Calculated properties

1. amorphous InGaZnO4 with 6.9 OH per nm², tetrakis(dimethylamido)hafnium adsorbed on a full inhibitor layer of butanethiol (bound by BuSH + OH* → C4H9S* + H2O; 5.2 per nm²), less one molecule per cell,, 1.16 nm² cell: transition-state theory on optB88-vdW//r²SCAN+rVV10 (remark: not checked against measurements; one patch of a glass that a learned potential made; the slab has a lower form; with estimated vibrations) lg(k_des/s⁻¹), molecular desorption, T = 150 °C 9.7, lg(k_des/s⁻¹), molecular desorption, T = 250 °C 11.5, lg(k_des/s⁻¹), molecular desorption, T = 350 °C 12.7
2. amorphous SiO₂ with 4.1×10¹⁴ OH/cm², MoOCl4 adsorbed on a full inhibitor layer of (dimethylamino)trimethylsilane (bound by SiMe3(NMe2) + H* → SiC3H9* + C2H7N; 2.8 per nm²), 1.45 nm² of surface per supercell: transition-state theory on optB88-vdW//r²SCAN+rVV10 (remark: not checked against measurements; one patch of a glass that a learned potential made; the slab has a lower form; with estimated vibrations) lg(k_des/s⁻¹), molecular desorption, T = 250 °C 11.4, lg(k_des/s⁻¹), molecular desorption, T = 400 °C 12.6
3. bare Cu(111), trimethylaluminium adsorbed on a full inhibitor layer of butanethiol (bound by BuSH → C4H9S* + ½ H2; 6.1 per nm²), 1.48 nm² cell: transition-state theory on optB88-vdW//r²SCAN+rVV10 (remark: not checked against measurements; with estimated vibrations) lg(k_des/s⁻¹), molecular desorption, T = 150 °C 11.7, lg(k_des/s⁻¹), molecular desorption, T = 250 °C 12.5, lg(k_des/s⁻¹), molecular desorption, T = 350 °C 13.0
4. clean Ru(0001) surface, (2,4-dimethylpentadienyl)(ethylcyclopentadienyl)ruthenium adsorbed on a full inhibitor layer of bis(dimethylamino)dimethylsilane (bound by SiMe2(NMe2)2 → SiC6H17N2* + ½ H2; 1.9 per nm²), 1.57 nm² of surface per supercell: transition-state theory on rev-vdW-DF2//r²SCAN+rVV10 (remark: not checked against measurements; with estimated vibrations) lg(k_des/s⁻¹), molecular desorption, T = 150 °C 12.2
5. amorphous Si3N4 with 4.3 NH2 and 4.3 NH per nm², MoCl5 adsorbed on a full inhibitor layer of octylphosphonic acid (bound by OctPO3H2 + NH2* → PC8H18O3* + NH3; 4.3 per nm²), 1.16 nm² cell: transition-state theory on HSE06-D3(BJ)//r²SCAN+rVV10 (remark: not checked against measurements; one patch of a glass that a learned potential made; the slab has a lower form; with estimated vibrations) lg(k_des/s⁻¹), molecular desorption, T = 250 °C 12.1
6. amorphous Al₂O₃ with 7.2×10¹⁴ OH/cm², full inhibitor layer of 1,3-dimethylimidazol-2-ylidene (bound by IMe → IMe*), lateral cell area 1.11 nm², 0.9 molecules per square nanometre: transition-state theory on ωB97M-V//r²SCAN+rVV10 (remark: r2SCAN+rVV10 missed its lab check on layers' densities and losses; one more molecule would fit; one patch of a glass that a learned potential made; the slab has a lower form) lg(k_des/s⁻¹), molecular desorption, T = 150 °C -3.3, lg(k_des/s⁻¹), molecular desorption, T = 250 °C 0.8, lg(k_des/s⁻¹), molecular desorption, T = 350 °C 3.5, lg(k_des/s⁻¹), molecular desorption, T = 450 °C 5.5
7. amorphous HfO₂ with 6.7×10¹⁴ OH/cm², tricarbonyl(trimethylenemethane)ruthenium adsorbed on a full inhibitor layer of aniline (bound by aniline + OH* → C6H6N* + H2O; 4.2 per nm²), less one molecule per cell,, 1.19 nm² of surface per supercell: transition-state theory on r²SCAN+rVV10 (remark: not checked against measurements; one patch of a glass that a learned potential made; with estimated vibrations) lg(k_des/s⁻¹), molecular desorption, T = 150 °C 12.0
8. Si₀.₅Ge₀.₅(100)-2×1 surface with one hydrogen atom bonded to each end of every dimer, GeH4 adsorbed, 1.22 nm² of surface per supercell: transition-state theory on ωB97M-V//r²SCAN+rVV10 (remark: not checked against measurements; one random arrangement of the alloy) lg(k_des/s⁻¹), molecular desorption, T = 150 °C 11.9, lg(k_des/s⁻¹), molecular desorption, T = 250 °C 12.3, lg(k_des/s⁻¹), molecular desorption, T = 350 °C 12.6, lg(k_des/s⁻¹), molecular desorption, T = 450 °C 12.7
9. Si(110), with one H on each top Si atom, (dimethylamino)trimethylsilane adsorbed, 1.25 nm² cell: transition-state theory on ωB97M-V//r²SCAN+rVV10 (remark: not checked against measurements) lg(k_des/s⁻¹), molecular desorption, T = 150 °C 11.8, lg(k_des/s⁻¹), molecular desorption, T = 250 °C 12.8
10. clean W(110) surface, bis(ethylcyclopentadienyl)ruthenium adsorbed on a full inhibitor layer of bis(dimethylamino)dimethylsilane (bound by SiMe2(NMe2)2 → SiC4H12N* + C2H6N*; 1.3 per nm²), 1.48 nm² of surface per supercell: transition-state theory on rev-vdW-DF2//r²SCAN+rVV10 (remark: not checked against measurements; with estimated vibrations) lg(k_des/s⁻¹), molecular desorption, T = 150 °C 12.1
11. bare (100) face of TiN, tricarbonyl(2,3-dimethylbutadiene)ruthenium adsorbed on a full inhibitor layer of acetylacetone (enol) (bound by Hacac → C5H7O2* + ½ H2; 3.4 per nm²), 1.78 nm² of surface per supercell: transition-state theory on optB88-vdW//r²SCAN+rVV10 (remark: not checked against measurements; its electronic state is in doubt; with estimated vibrations) lg(k_des/s⁻¹), molecular desorption, T = 150 °C 12.1
12. H-terminated Ge(100)-(2×1), one H per surface dimer atom, SiH3Cl adsorbed, 1.28 nm² of surface per supercell: transition-state theory on optB88-vdW//r²SCAN+rVV10 (remark: not checked against measurements) lg(k_des/s⁻¹), molecular desorption, T = 150 °C 12.5, lg(k_des/s⁻¹), molecular desorption, T = 250 °C 13.0
13. H-passivated 4H-SiC(0001) with one H atom per top-layer Si, Mo(CO)6 adsorbed, 0.98 nm² of surface per supercell: transition-state theory on optB88-vdW//r²SCAN+rVV10 (remark: not checked against measurements; on the hexagonally stacked one of this polytype's two terraces) lg(k_des/s⁻¹), molecular desorption, T = 150 °C 12.9
14. clean Mo(110) surface, tricarbonyl(trimethylenemethane)ruthenium adsorbed on a full inhibitor layer of acetylacetone (enol) (bound by Hacac → C5H7O2* + ½ H2; 3.3 per nm²), 1.54 nm² of surface per supercell: transition-state theory on optB88-vdW//r²SCAN+rVV10 (remark: not checked against measurements; with estimated vibrations) lg(k_des/s⁻¹), molecular desorption, T = 150 °C 11.1, lg(k_des/s⁻¹), molecular desorption, T = 250 °C 12.3
15. amorphous TiO₂ with 4.1×10¹⁴ OH/cm², tetrakis(dimethylamido)hafnium adsorbed on a full inhibitor layer of 3-hexyne (bound by hexyne + H* → C6H11*; 2.7 per nm²), 1.46 nm² of surface per supercell: transition-state theory on r²SCAN+rVV10 (remark: not checked against measurements; one patch of a glass that a learned potential made; with estimated vibrations) lg(k_des/s⁻¹), molecular desorption, T = 150 °C 12.4